Compound  Symmetry  Functional  Lattice constant a [Å]  Lattice constant c [Å]
Ru2Ni3PtAl6  P4/mmm  r²SCAN  3.008  16.93